WSSe [Pm], +1.5% uniaxial strain along [001] by GFN1-xTB (tight binding) (remark: doubtful: it relaxed to a cell whose proportions differ from the given one's by over 8%) -> CBM effective mass 0.76 m_e